First-principles data

Within HSE06, La on Zr's site next to interstitial H in monoclinic ZrO2 (P21/c) (in its lowest form at each charge) (remark: it may have changed its form; not checked against measurements) is found to have an E_form(ε_biax = -2%) − E_form(ε_biax = 0), (001) plane, q = -2, E_F = E_V of 419 meV.